Relaxed structures from a DFT study of a free-standing 3.94 nm thick (0001) film of Ti (P63/mmc); 17 atomic layers

They can include metastable forms, forms that only their symmetry keeps from distorting, and reference structures, such as a clean host or a free molecule. Many lattices were held, and may come from another functional.

A film (17 Ti atoms), relaxed in PBEsol:
17
Lattice="2.9357 0 0 1.4679 2.5424 0 0 0 52.1" pbc="T T F"
Ti 1.468 0.847 7.908
Ti 2.936 1.695 10.024
Ti 1.468 0.847 12.368
Ti 2.936 1.695 14.63
Ti 1.468 0.847 16.911
Ti 2.936 1.695 19.196
Ti 1.468 0.847 21.477
Ti 2.936 1.695 23.765
Ti 1.468 0.847 26.05
Ti 2.936 1.695 28.335
Ti 1.468 0.847 30.623
Ti 2.936 1.695 32.904
Ti 1.468 0.847 35.189
Ti 2.936 1.695 37.47
Ti 1.468 0.847 39.732
Ti 2.936 1.695 42.076
Ti 1.468 0.847 44.192

A film (17 Ti atoms), relaxed in r2SCAN:
17
Lattice="2.9357 0 0 1.4679 2.5424 0 0 0 52.1" pbc="T T F"
Ti 1.468 0.847 7.589
Ti 2.936 1.695 9.751
Ti 1.468 0.847 12.145
Ti 2.936 1.695 14.439
Ti 1.468 0.847 16.765
Ti 2.936 1.695 19.087
Ti 1.468 0.847 21.406
Ti 2.936 1.695 23.728
Ti 1.468 0.847 26.05
Ti 2.936 1.695 28.372
Ti 1.468 0.847 30.694
Ti 2.936 1.695 33.013
Ti 1.468 0.847 35.335
Ti 2.936 1.695 37.661
Ti 1.468 0.847 39.955
Ti 2.936 1.695 42.349
Ti 1.468 0.847 44.511

A film (17 Ti atoms, net moment 2.3 μB), relaxed in r2SCAN:
17
Lattice="2.9357 0 0 1.4679 2.5424 0 0 0 52.1" pbc="T T F"
Ti 1.468 0.847 7.55
Ti 2.936 1.695 9.751
Ti 1.468 0.847 12.161
Ti 2.936 1.695 14.451
Ti 1.468 0.847 16.774
Ti 2.936 1.695 19.091
Ti 1.468 0.847 21.408
Ti 2.936 1.695 23.73
Ti 1.468 0.847 26.05
Ti 2.936 1.695 28.37
Ti 1.468 0.847 30.692
Ti 2.936 1.695 33.009
Ti 1.468 0.847 35.326
Ti 2.936 1.695 37.649
Ti 1.468 0.847 39.939
Ti 2.936 1.695 42.349
Ti 1.468 0.847 44.55
